Computed values

ordered NaTa0.5Nb0.5O3 (space group Pm) was studied in PBEsol, where its shortest distance from Nb to another atom equals 1.873 Å.